Computed values

Crystal	Theory	Result
dissociation of adsorbed RhCl(PF3) into adsorbed Rh(PF3) and Cl on Rh(211)	rev-vdW-DF2	Rh-Cl distance in the transition state (breaking bond) 2.57 Å; magnitude of the transition state's imaginary frequency (rigid slab) 34 cm-1; net Bader charge on the adsorbate in the transition state -0.36 e; zero-point correction to the forward barrier -0.01 eV
reaction RhCl(PF3)2* + Si* → Rh(PF3)2* + SiCl* on Si-terminated MnP-type RhSi(011) (axes b < a < c)	rev-vdW-DF2	Rh-Cl distance in the transition state (breaking bond) 2.55 Å; Cl-Si distance in the transition state (forming bond) 2.71 Å; magnitude of the transition state's imaginary frequency (rigid slab) 74 cm-1; net Bader charge on the adsorbate in the transition state -0.23 e; zero-point correction to the forward barrier -0.01 eV